Simulation summary

BEEF-vdW on rev-vdW-DF2 geometries gives an ordered monolayer of the amine C4H11N (R-NH2 → RNH2*, R = butyl) on bare Co(0001) (3.81 molecules per nm², 1 per cell) (remark: not checked against measurements) an energy change per molecule on reaction of the gas with the uncoated surface (negative if energy is released) of -0.56 eV and a work function of the bare surface of 5.13 eV.
hybrid DFT (HSE06) predicts that $\mathrm{Zr_{i}}$ migration in m-hafnia (path: the lowest for long-range travel along one line, charge +2) (remark: not checked against measurements) has an E$_{mig}$ of 2.38 eV.
DFT (r2SCAN) predicts that the point defect $\mathrm{O_{F}}$ in alpha-aluminium fluoride (space group R-3c) (remark: the spin is unsure) has an unpaired-spin count for q = +1 of 2, an unpaired-spin count for q = 0 of 1, an unpaired-spin count for q = -1 of 0.0, an on-site magnetic moment of O in the +1 charge state, integrated over the PAW sphere of 1.43 μB and an on-site magnetic moment of O in the 0 charge state, integrated over the PAW sphere of 0.74 μB.
DFT (r2SCAN) gives an O atom (bonded to 3 In and 1 Zn; 3.76 Å from the defect) at an O vacancy holding one H (charge -1; as H on metal; the missing O was bonded to 1 In, 1 Ga and 1 Zn; nearest metals Ga at 1.8 Å, Zn at 2.1 Å, In at 2.3 Å, Zn at 2.9 Å and Zn at 3.2 Å) in low-density a-InGaZnO$_4$ (ρ = 5.24 g/cm³) (remark: such values missed their lab check; a learned potential made the glass; it may ionize in a larger cell; metals trap two of the electrons, and in HSE06 such forms are almost never as stable as charge +1) a ¹⁷O quadrupole coupling C_Q (eQV_zz/h) of 3.84 MHz and a quadrupole asymmetry parameter η of 0.32.